Calculated properties

rearranged form of bare monoclinic ZrO2(001), recoil ejection of Zr from the surface, kick along the outward normal to the Zr atom, which has 5 Zr-O bonds to the surface and lies 0.92 Å below the highest atom, 1.07 nm² cell at 0 K; r2SCAN molecular dynamics (remark: not checked against measurements; may be off, as the trajectory didn't conserve energy well; the free atom's calculated spin isn't the real one's); kinetic energy left in the outward centre-of-mass motion of ZrO2 once free of the surface, estimated for a recoil of 12.57 eV: 0.35 eV